DFT results

## O-site vacancy near the SiO2 (nitrided)/SiC (4H, polar faces) interface, 2.3 Å into the amorphous SiO2 from interface 1, the Si face, (0001), of 4H-SiC against nitrided SiO2, total charge +1, reaction: Si-H-Si → Si-Si + H on a nearby anion
r2SCAN meta-GGA results
remark: one path at one site in one model; a higher saddle may be missing; the products have a lower arrangement; not checked against measurements
barrier height for the reverse reaction: 1.27 eV

## amorphous In-Ga-Zn oxide (In:Ga:Zn = 3:2:1), In atom (bonded to 5 O; 3.83 Å from the defect) at an O vacancy holding two H (charge 0; as two H on metals; the missing O was bonded to 3 In and 1 Ga; nearest metals In at 2.1 Å, Ga at 2.2 Å, In at 2.4 Å, In at 2.4 Å and Ga at 3.7 Å)
r2SCAN meta-GGA results
remark: not checked against measurements; a learned potential made the glass; with the core hole its sign may differ
initial-state In 1s core-level shift (CLS) from the mean In binding energy in the defect-free film: -0.37 eV
defect-induced initial-state shift in the In 1s binding energy of the same atom: -0.13 eV

## hydroxylated (101) face of α-cristobalite SiO2 with 4.9 OH nm⁻² present as single silanols, band of the bend of CH bonded to two C and Hf (the 5th highest in wavenumber of 7 such; one mode per cell) at the reacting site after the step O-H* + Hf(MeCp)2Me(OMe) → O-Hf(MeCp)Me(OMe)* + MeCpH, 1.6 nm² per periodic cell
rev-vdW-DF2 results
remark: not checked against measurements; the product may have lower forms
absolute IR intensity A per cell (E-field perpendicular to the surface): 11 km/mol

## an extra Ir atom in amorphous Sc2O3, charge 0, mean over cells' lowest sites
DD-PBE0 on r²SCAN geometries results
remark: not checked against measurements; a learned potential made the glass
solution energy relative to a free Ir atom: -2.93 eV

## orthorhombic Si2N2O (disilicon dinitride oxide) (Cmc2_1), vanadium-on-silicon substitution, total magnetic moment 1 μB for q = 0 and 2 μB for q = -1
r2SCAN meta-GGA results
remark: such energies were too low in their lab check
vertical transition energy for radiative electron capture, initial charge state 0: 1.83 eV
vertical photoionization energy for electron emission from charge state -1: 3.56 eV
vertical emission energy for radiative capture of a hole by the defect in charge state -1: 2.07 eV
vertical optical transition energy for hole ionization at q = 0: 3.80 eV

## clean Ir(111) surface, Co atom (bonded to 6 C, and to 3 Ir of the surface) of intact adsorbed CoCp2, adsorption density 0.98 nm⁻²
r²SCAN+rVV10 results
remark: partly dissociated, with a bond stretched by over 18%; may be in another magnetic state
minimum bond distance r_min(Co–C): 2.02 Å
distance from Co to its farthest bonded C neighbor: 2.22 Å
shortest Co(adsorbate)–Ir(surface) bond length: 2.39 Å
max. Co-Ir bond length (adsorbate-substrate): 2.89 Å
height along the surface normal, measured from the adsorbate-free slab's topmost heavy atom: 2.1 Å

## O vacancy near the interface of monoclinic ZrO2(001) on amorphous SiO2, 0.6 Å into the amorphous SiO2 from interface 2, at a site bonded to 1 Si + 1 Zr, Fermi level at the VBM of monoclinic ZrO2, against O2 molecules
HISS results
remark: one site in one model; not converged with the cell's size; not checked against measurements
formation energy, charge state +2: -2.78 eV

## elementary step Ru(dmbd)(CO)3* → Ru(CH3C(CH2)C(CH2)CH2)(CO)3* + H* on CO-precovered Ru(10-15) (5.9 CO/nm²), 1.69 nm² cell, dmbd: 2,3-dimethylbutadiene
harmonic transition-state theory on RPBE//rev-vdW-DF2 results
remark: may be too fast, as any rise to the separated fragments isn't counted
log10(k1/s⁻¹), forward step, T = 200 °C: 8.9
log10(k1/s⁻¹), forward step, T = 300 °C: 9.5
log10(k1/s⁻¹), forward step, T = 400 °C: 9.9

## wurtzite zinc monoxide, Ni_Zn defect, total magnetic moment 3 μB for q = +1 and 2 μB for q = 0
HSE06 hybrid DFT results
remark: such energies were too low in their lab check
vertical transition energy for radiative electron capture, initial charge state +1: 0.58 eV
vertical photoionization energy for electron emission from charge state 0: 2.40 eV
vertical emission energy for radiative capture of a hole by the defect in charge state 0: 0.15 eV
vertical optical transition energy for hole ionization at q = +1: 1.96 eV

## clean monoclinic HfO2(-111) surface, one impact of a neutral 5 eV Cl atom, incidence along the surface normal, lateral distance 0.80 Å to the O atom 1.2 Å below the top and 1.59 Å to the Hf atom 1.2 Å below the top, slab temperature 0 K, at peak projectile force
r²SCAN molecular dynamics results
remark: the total energy wasn't well conserved; one trajectory, not a mean
kinetic energy E_kin of the bombarding particle: 0.31 eV

## interstitial O2 in amorphous Ga-Zn-O (Ga:Zn = 2:1), sites beside voids, averaged
r2SCAN meta-GGA results
remark: a learned potential made the glass; not checked against measurements, and a related check on crystals missed
effective electron–electron correlation energy U: 0.08 eV

## α-quartz GeO2 (P3121), Al on Ge's site next to Hf on Ge's site, charge 0, spin 1/2, about C1 symmetry, nucleus: O with 1 Ge at 1.74 Å and 1 Al at 1.75 Å, 2.46 Å from the atom with the most spin
HSE06 hybrid DFT results
remark: HSE06, which gave the structure, may spread the hole too far
¹⁷O principal hyperfine coupling constant (smallest in magnitude): 11.6 MHz
¹⁷O A-tensor eigenvalue of intermediate magnitude: 11.7 MHz
principal component of A(¹⁷O) with the largest absolute value: -116 MHz
core-polarization contribution to the ¹⁷O isotropic hyperfine coupling constant: 36.0 MHz